{"compound": "MgPd2Ag2", "space_group": "C2/m", "method": "DFT (r2SCAN)", "reflectivity at 450 nm [%]": 51, "reflectivity at 550 nm [%]": 53, "reflectivity at 633 nm [%]": 58, "reflectivity at 650 nm [%]": 60}
{"compound": "Mg2Ni3As", "space_group": "P63/mmc", "method": "DFT (r2SCAN)", "Vzz at the Mg nucleus [×10²¹ V/m²]": -1.39, "quadrupole asymmetry parameter for magnesium": 0.00, "magnitude of CQ(Mg) [MHz]": 6.67, "highest zero-field quadrupole resonance frequency of the Mg nuclei [MHz]": 2.00, "Vzz at the Ni nucleus [×10²¹ V/m²]": 2.98, "quadrupole asymmetry parameter for nickel": 0.77}
{"compound": "Ba₄MgRe₂O₁₂", "space_group": "R3m", "method": "hybrid DFT (HSE06)", "calculated minimum vertical gap between the valence and conduction bands [eV]": 3.56, "calculated E_gap with SO coupling [eV]": 3.36, "calculated minimum direct band gap with spin-orbit coupling [eV]": 3.49}
{"compound": "IrPd3B2", "space_group": "Pm", "system": "193Ir Mössbauer spectrum", "method": "DFT (r2SCAN)", "δ(Ir) relative to metallic Ir [mm/s]": -0.50}
{"compound": "BaP", "space_group": "P6̄2m", "method": "r2SCAN+rVV10", "mean Bader charge on barium atoms [e]": 1.30, "mean Bader charge on phosphorus atoms [e]": -1.30}
{"compound": "BaYbCo₄O₇", "space_group": "Cc", "method": "r2SCAN+U", "n-type DOS effective mass [mₑ]": 18, "effective conduction band density of states (300 K) [cm⁻³]": 2e+21, "ΔE to next CB (same spin) [eV]": 0.00, "E_CBM(opposite spin) − E_CBM [eV]": 2.21, "hole eff. mass [mₑ]": 5.9, "m*_DOS,h [mₑ]": 5.7}
{"compound": "SrLa₄Te₅", "space_group": "C2/m", "method": "r2SCAN+rVV10", "absorptive part of the interband relative permittivity at 3 eV": 2.2, "absorptive part of the interband relative permittivity at 5 eV": 9.5}
{"compound": "Y₈Rh₃Pt₂", "space_group": "Cmmm", "method": "DFT (r2SCAN)", "absorption cross section per unit volume of a small sphere in water from 400 to 700 nm [μm²/μm³]": 25, "absorption cross section per unit volume of a small sphere in water from 700 to 1350 nm [μm²/μm³]": 6.8}